compound  symmetry  system  functional  remark  result
CaInVF6  P312  +2% uniaxial strain along [0001]  BLYP  -  magnetic moment 0.2 Bohr magnetons per atom
Pb₄SeSTe₂  I4̄  -  DFT (r2SCAN)  -  effective mass of electrons 0.46 m_0
CO2  Pbcn  -  r2SCAN+D3(BJ)  -  effective mass of electrons 0.71 m_0
Zn₆Cd₃MgS₁₀  Pm  -  hybrid DFT (HSE06)  -  average volume per atom 22 Å3/atom
Fe₂Ta  Fd3̄m  -  DFT (r2SCAN)  -  second-order elastic constant C44 120.8 GPa; largest local magnetic moment (spin contribution) 2.392 Bohr magnetons; VRH Poisson's ratio 0.282; polycrystalline longitudinal sound velocity 5.270 km/s; polycrystalline transverse sound velocity 2.905 km/s; ΘD (elastic) 405.6 K
Y4PdAl3  Pmm2  -  DFT (LDA)  -  near-Fermi-level density of states (DOS, window half-width ≈ 0.2 eV) 0.902 states/eV per atom
ZnNiCo₂Mg₄  R3̄m  -  SevenNet-l3i5 (machine-learned potential)  -  bulk modulus 74 GPa
tetragonal CaTiO3  I4/mcm  +1.5% uniaxial strain along [110], other dimensions held  hybrid DFT (HSE06)  doubtful  effective mass of electrons 0.77 m_0